First-principles data

gallium nitride GaN; r2SCAN; formation energy per atom -0.63 eV/atom; vs measured: formation enthalpy -160 kJ/mol